First-principles data

Formula & Space group & Theory & Lowest q = 0 optical phonon frequency ν$_{opt}$ (minus sign if imaginary) [cm^-1] & Phonon-induced electrical resistivity parallel to the basal plane at 300 K [μΩ cm] & 300 K lattice-scattering resistivity along c [μΩ cm] & Electron-phonon coupling strength λ & Mean free path of electrons at 300 K [nm] \\
\hline
Zr4InGa & I422 & GGA-PBEsol & 69.82 & 53.58 & 30.13 & 0.512 & 3.458 \\